DFT results

Compound	Symmetry	System	Theory	Remark	⁹⁹Tc Fermi contact coupling [MHz]	Technetium-99 anisotropic hyperfine coupling b (A∥ = a + 2b) [MHz]
monoclinic ZrO2	P21/c	Tc on Zr's site, charge 0, spin 3/2, about C1 symmetry, nucleus: Tc with 6 O at 1.94 to 2.16 Å, part of the defect and with the most spin	r²SCAN on HSE06 geometries	transition-metal guests' couplings missed their lab check; the orbital term is left out, and may be large	-333	6.99
4H-SiC	P63mc	Tc on Si's site, 4H polytype, charge 0, spin 1/2, on the quasi-cubic site of Si, about C1 symmetry, nucleus: Tc with 4 C at 1.97 to 2.04 Å, part of the defect and with the most spin	PBEsol on HSE06 geometries	transition-metal guests' couplings missed their lab check; the orbital term is left out, and may be large	-150	93.8